Computed values

the gas-phase ion-pair formation e⁻ + CHCl=CHCl → CHClCCl⁺ + H⁻ + e⁻, parent molecule: (Z)-1,2-dichloroethylene by ωB97M-V//ωB97X-D3(BJ) (remark: not checked against measurements) => thermochemical threshold energy at 0 K 12.45 eV
hydroxylated α-phase Al₂O₃(0001) with 15.3 bridging OH per nm², after replacing 5.1 OH per nm² with F, 1.37 nm² slab cell by r2SCAN+rVV10 (remark: from a provisional projection) => mean ICOHP of the intact back bonds to O before the modification (surface Al bonded to 1 F of the added atoms) -4.79 eV, mean ICOHP of the intact back bonds to O after the modification (surface Al bonded to 1 F of the added atoms) -4.86 eV
reaction Co(iPr-dad)2(g) + 2 SiH3CH3(g) → CoSi2(s) + 8/3 CH3CCH(g) + 2 CH3CN(g) + 2 C2H4(g) + 2 HCN(g) + 26/3 H2(g), iPr-dad: 1,4-diisopropyl-1,4-diazabutadiene by ωB97M-V with measured sublimation enthalpies and rev-vdW-DF2's formation energy of the solid (remark: this method missed its lab check) => reaction enthalpy at 298 K 10.50 eV
am-SiO₂ with a surface OH concentration of 4.1 per nm², surface O atom (bonded to Si, and to Hf of the adsorbate; 0.4 Å below the adsorbate-free surface's top heavy atom) beside the adsorbed product of the step O-H* + O-Hf(NEtMe)3* → (O)2Hf(NEtMe)2* + HNEtMe (earlier: Hf(NEtMe)4 binds at O-H and loses NEtMe as HNEtMe), θ = 0.69 nm⁻² by r2SCAN on r2SCAN+rVV10 geometries (remark: one small patch, and a learned potential made the glass; the surface is metastable, as it has a lower form; the product may have lower forms) => Bader charge of O (ground state) -1.48 e, Bader charge of O (with the core hole, counting its charge) -0.83 e
the reaction CCHCH2CHCCH2CH2CO* + O* → CCHCH2CHCCHCH2CO* + OH* on Ir(111) by r2SCAN+rVV10//rev-vdW-DF2 (remark: not checked against measurements) => reaction energy (each species adsorbed separately) 0.13 eV
a-InGaZnO (In:Ga:Zn = 1:1:4), O atom (bonded to 1 In and 3 Zn; 3.27 Å from the defect) at an O vacancy (charge 0; the missing O was bonded to 4 Zn; nearest metals Zn at 1.5 Å, Zn at 1.8 Å, Zn at 1.9 Å, Zn at 3.2 Å and Zn at 3.3 Å) by DFT-r2SCAN (remark: not checked against measurements; a learned potential made the glass; with the core hole its sign may differ) => initial-state O 1s binding-energy shift (relative to its element's mean in the defect-free film) -0.27 eV, initial-state O 1s binding-energy shift (relative to the same atom without the defect) -0.15 eV
O_i in a-In-Zn-O (In:Zn = 1:3), at a site where it rests at charge 0 as a peroxide ion, with O bonded to Zn at 2.00 Å, Zn at 2.08 Å, Zn at 2.22 Å, and O bonded to Zn at 2.04 Å, In at 2.13 Å, Zn at 2.13 Å by DFT-r2SCAN (remark: a learned potential made the glass; not checked against measurements, and a related check on crystals missed; a single hole may be bound too weakly; one site in one model; a lower form of another sort isn't counted) => effective correlation energy U -0.17 eV
copper dialuminide (CuAl₂) in I4/mcm, (211) surface plane, outer planes as cut: Al/Al/Al/Cu at depths of 0.0/0.1/0.4/0.7 Å, axes: 6.0 × 6.0 × 4.9 Å by RPBE//rev-vdW-DF2 (remark: not checked against measurements) => work function 4.19 eV